Within rev-vdW-DF2, CCOH adsorbed on Ir(211) is found to have a shortest C–Ir bond length between adsorbate and surface of 2.04 angstrom, an intramolecular C–C bond length of the adsorbed species of 1.46 angstrom, a C–O bond distance in the adsorbate of 1.36 angstrom and an O–H bond distance in the adsorbate of 0.98 angstrom. SiC on the Al/Ir-terminated (110) surface of IrAl was studied in rev-vdW-DF2, where its shortest C–Ir bond length between adsorbate and surface equals 1.95 angstrom, its shortest C–Al bond length between adsorbate and surface equals 2.12 angstrom, its shortest Si–Ir bond length between adsorbate and surface equals 2.47 angstrom, its shortest Si–Al bond length between adsorbate and surface equals 2.74 angstrom and its C–Si bond distance in the adsorbate equals 1.80 angstrom.